First-principles data

Ba2Co3O5 [Immm] by OFR2 → total magnetic moment per atom 0.7 μ_B/atom
MgAg2Cu [Fm-3m], (110) slab, 6.7 Å film by rev-vdW-DF2 (remark: doubtful: it includes the strain energy of another functional's geometry) → surface energy σ 1.1 J m⁻²
NaLi2LaP2 [P-3m1], Pd substituting for Li (PdLi), 1 in 18 by DFT-HSE06 → computed max. energy gap near E_F 1.077 eV, computed energy separation between the highest filled and lowest empty states 0.000 eV
AgAuSn [F-43m], (110) slab, 11.3 Å film by rVV10 → computed bandgap energy 0.0 eV
NaSO2 [P2/c], (001) surface, 8.6 Å film by MACE-MPA-0 (machine-learned potential) → surface energy σ 0.3 J m⁻²
DyAl3, film with its surfaces parallel to the (111) planes, about 7 Å thick, with Sc for the outermost Dy by DFT-r2SCAN → density of electronic states g(E) within roughly 0.2 eV on either side of the Fermi level 0.740 states/eV per atom, maximum site-projected spin moment 4.812 μB
Cs2MgSnTe4 [I-42m], (100) slab, 13.6 Å film by DFT-r2SCAN → surface energy σ 0.2 J m⁻²
Ba2NiN2 [I4/mmm], (001) slab, 18.9 Å film by DFT-HSE06 (remark: doubtful) → computed bandgap energy 1.3 eV
Sc2MnTeO8 [Cmmm], Nb substituting for Te (NbTe), 1 in 4 by DFT-HSE06 → ΔE_sub -3.7 eV
Ti2Ru [I4/mmm], (100) surface, 6.1 Å film by PET-OMat-S (machine-learned potential) → surface energy σ 2.4 J m⁻²
SnSi4CGe4 [I-4m2], neutral vacancy on the Si sublattice (VSi) (next to 4 Ge), 50-atom cell, from the pure elements by vdW-DF2 (remark: doubtful: it includes the strain energy of another functional's geometry) → formation enthalpy -1.7 eV
NaAg2Bi3ZrS8 [C2/m] by DFT-PBEsol → cell volume per atom 23 Å3/atom